{"compound": "MoCoGaC", "space_group": "P63mc", "method": "LDA", "remark": "doubtful: it includes the strain energy of another functional's geometry", "formation energy from the elements [eV atom⁻¹]": -0.17}
{"compound": "TiNb2Ru4Al", "space_group": "R-3m", "method": "MS2", "computed bandgap energy [eV]": 0.00}